formula, space group, system, theory, remark, result
Hg2GeSiAs4, I-4, "Li substitutional on Hg, direct coordinates 0 0.5 0.25, Wyckoff symbol 2c", r²SCAN+rVV10 with HSE06 band edges, -, (0/1−) thermodynamic transition level above the valence band edge 0.04 eV; (0/1−) thermodynamic transition level below the conduction band edge 0.05 eV
ScInO3 (scandium indium oxide), R-3, vacancy on the In sublattice, r²SCAN with HSE06 band edges, further charges may be stable, (2+/1+) thermodynamic transition level above the valence band edge 1.21 eV; (2+/1+) thermodynamic transition level below the conduction band edge 3.67 eV; (2−/3−) thermodynamic transition level above the valence band edge 1.90 eV; (2−/3−) thermodynamic transition level below the conduction band edge 2.97 eV